First-principles data

When orthorhombic ordered In$_{0.25}$Al$_{0.75}$ (Cmmm, No. 65) is calculated with WC, the v$_t$ (polycrystal) is 1.891 km s⁻¹ and the θ$_D$^el is 239.2 K.
We ran PBE on cubic Ag$_3$AuCl$_4$ (P$\bar{4}$3m, No. 215) and found that its hole eff. mass (directional harmonic avg.) is 0.750 m_0.
Experimentally, LaAs (NaCl structure, Fm-3m) has a formation enthalpy of -73 kcal/mol, or -1.58 eV/atom. We ran SevenNet-0 (machine-learned potential) on hexagonal LaAs (P6$_3$/mmc, No. 194) (started as wurtzite) and found that its formation energy per atom is -1.33 eV per atom.
When BaPd2P2 (P4/mmm) is calculated with rev-vdW-DF2, the lowest zone-center optical phonon frequency (negative if imaginary) is 87.23 cm-1.